Crystal, Case, Theory, Remark, Result
"a-InGaZnO4 (low density, 4.75 g/cc)", "Zn atom (bonded to 3 O at 1.84 to 1.91 Å), defect-free, quenched sample 3", r2SCAN, such values missed their lab check; a learned potential made the glass, quadrupole coupling C_Q of ⁶⁷Zn 51.6 MHz; field-gradient asymmetry η 0.40
"In-Ga-Zn oxide (amorphous, 1:1:4 metal atomic ratio)", "Zn atom (bonded to 4 O at 1.95 to 2.09 Å), defect-free, quenched sample 4", r2SCAN, such values missed their lab check; a learned potential made the glass, quadrupole coupling C_Q of ⁶⁷Zn -18.1 MHz; field-gradient asymmetry η 0.71
amorphous In-Zn oxide (In:Zn = 1:3), "Zn atom (bonded to 3 O; to 4 O without the defect; 1.61 Å from the defect) at an O vacancy (charge 0; the missing O was bonded to 2 In and 1 Zn; nearest metals Zn at 1.6 Å, In at 1.9 Å, In at 2.3 Å, Zn at 2.7 Å and Zn at 3.1 Å)", LAK on r2SCAN geometries, such values missed their lab check; a learned potential made the glass; it may ionize in a larger cell, quadrupole coupling C_Q of ⁶⁷Zn -21.3 MHz
"In-Ga-Zn oxide (amorphous, 1:3:6 metal atomic ratio)", "Zn atom (bonded to 4 O; 3.05 Å from the defect) at an O vacancy (charge +2; the missing O was bonded to 1 In and 2 Zn; nearest metals In at 2.3 Å, Zn at 2.6 Å, Zn at 2.9 Å, Zn at 2.9 Å and Zn at 3.1 Å)", LAK on r2SCAN geometries, such values missed their lab check; a learned potential made the glass, quadrupole coupling C_Q of ⁶⁷Zn 21.5 MHz